crystal	space group	system	functional	remark	result	experiment
body-centered tetragonal ZnO	-	+1% (001) biaxial strain	PBE	-	calculated band gap 0.69 eV	unstrained ZnO (wurtzite, P63mc): band gap = 3.4 eV (300 K)
Lu2Ge2O5	P-3m1	-	rVV10	-	calculated band gap 0.81 eV	-
ordered PbS0.4Se0.6	R-3m	uniaxial strain ε = +0.5% along [11-20]	PBE	-	total energy per atom referenced to zero strain 0.121 meV atom⁻¹; σ (uniaxial, tension positive) 0.283 GPa	-
Pt2Bi	P4/nmm	+1% (100) biaxial strain	PBEsol	-	mean density of states in a window of roughly ±0.2 eV centred on E_F 0.517 states/eV per atom	-
Ni4N	P-43m	-	PBEsol	-	formation energy from the elements 0.17 eV per atom	-
Cu3Al	P4/mmm	uniaxial strain ε = -4.5% along [001]	PET-OMat-S (machine-learned potential)	without LO-TO splitting	ω_max(Γ) 295 1/cm	-
MgZn2Te3	P6_3mc	-	PBEsol	-	lowest optical phonon frequency at Γ (imaginary shown as negative) 19.65 1/cm	-
SnHf5N8	R-3m	-	PBE	-	CBM effective mass 0.32 mₑ	-
NaGaSeTe	P6_3mc	-	r2SCAN+D3(BJ)	-	formation energy from the elements -0.21 eV per atom	-
HgF2	Fm-3m	-	PET-OMAD-S (machine-learned potential)	-	lowest optical phonon frequency at Γ (imaginary shown as negative) 181.6 1/cm	-
ordered InP0.5Sb0.5	P3m1	-1.2% (10-10) biaxial strain	SevenNet-0 (machine-learned potential)	-	volume per atom 31.1 A^3/atom	-
1T-PtSe2	P-3m1	-	LDA (VWN)	-	mean density of states in a window of roughly ±0.2 eV centred on E_F 0.249 states/eV per atom; average Fermi velocity 4.647 10⁵ m/s	-
CaMnFeBi2	I-4m2	-	PET-OMat-S (machine-learned potential)	-	compression modulus 44 GPa	-
ordered Mg0.75Zn0.25O	P4/mmm	-	r²SCAN	doubtful: it includes the strain energy of another functional's geometry	formation energy from the elements -2.67 eV per atom	-
Zr2GeO6	P-3m1	-	SevenNet-l3i5+D3(BJ) (machine-learned potential)	-	compression modulus 239 GPa	-
Mn2GaB	Pmn2_1	-	PBEsol	-	volume per atom 10.9 A^3/atom	-